Simulation summary

As substituting for S in Cd2SSe in P4/mmm (12.5% As) was studied in DFT (PBEsol) (remark: doubtful), where its density of states within about 0.4 eV of the Fermi level equals 0.232 states/eV per atom.

A neutral Ga vacancy (site 2 of 2) in GaBSb2 in P3m1 (32-atom cell) was studied in revTPSS, where its density of states within about 0.4 eV of the Fermi level equals 0.156 states/eV per atom.

Within PW91, MoN in P63/mmc is found to have a density of states within about 0.4 eV of the Fermi level of 0.395 states/eV per atom.

The neutral N interstitial in fcc rhodium (27-atom cell) was studied in DFT (PBEsol), where its density of states within about 0.4 eV of the Fermi level equals 1.322 states/eV per atom.

GaBPAs in No. 156 was studied in r2SCAN meta-GGA, where its density of states within about 0.4 eV of the Fermi level equals 0.062 states/eV per atom.

A neutral Si-site vacancy (site 1 of 2) in PtPdSi2 in No. 11 (32-atom cell) was studied in rev-vdW-DF2, where its density of states within about 0.4 eV of the Fermi level equals 0.245 states/eV per atom.

Within r2SCAN+SOC, BaHfZn2 in No. 123 is found to have a density of states within about 0.4 eV of the Fermi level of 0.540 states/eV per atom.

Within DFT (PBEsol), a P substitutional on N (site 2 of 3) in HfTi3N4 in No. 47 (25% P) is found to have a density of states within about 0.4 eV of the Fermi level of 0.465 states/eV per atom.

Within DFT-LDA, neutral antisite Mg on the Ca sublattice in C14 CaMg2 (36-atom cell) is found to have a density of states within about 0.4 eV of the Fermi level of 0.667 states/eV per atom.

The (0001) surface of Zr3C2 in R-3c (8.0 Å film) was studied in DFT (PBE), where its density of states within about 0.4 eV of the Fermi level equals 0.877 states/eV per atom.

InW in No. 221 was studied in DFT (PBE), where its density of states within about 0.4 eV of the Fermi level equals 0.966 states/eV per atom and its energy of mixing from W and In in the Im-3m structure equals 971.2 meV/atom.

Within DFT (PBE), CoNi2Si6 in No. 164 is found to have a density of states within about 0.4 eV of the Fermi level of 0.190 states/eV per atom.

Within DFT (PBEsol), neutral antisite N on the C sublattice in Ti3CN2 in No. 71 (30-atom cell) is found to have a density of states within about 0.4 eV of the Fermi level of 0.349 states/eV per atom.

WMoTe4 in No. 31 was studied in PBE+D3(BJ), where its density of states within about 0.4 eV of the Fermi level equals 0.335 states/eV per atom.

Within rVV10, Fe substituting for Mo (site 2 of 3) in ZrMo3Te8 in Pm (1 in 6) is found to have a density of states within about 0.4 eV of the Fermi level of 0.626 states/eV per atom, a spin polarisation near the Fermi level of -2.22 %, a net spin moment of the cell of 1.31 μB and a largest spin moment on one atom of 1.609 μB.

Within r2SCAN meta-GGA, a neutral Sb-site vacancy in GeSb2Te4 (GST124) in No. 166 (28-atom cell) is found to have a density of states within about 0.4 eV of the Fermi level of 0.477 states/eV per atom.